DFT results

Within RPBE-D3//r²SCAN+rVV10, N2O adsorbate on dimerized Si0.5Ge0.5(100), 2×1 reconstruction, every dimer atom carrying exactly one H (coverage 0.82 per nm², reacted: split into N2 (unbound) and O (on Si), 1 N-O bond opened) (remark: not checked against measurements; one random arrangement of the alloy; other products may be lower) is found to have a ΔE_ads, reactive, from the gas phase (exothermic < 0) of -3.59 eV.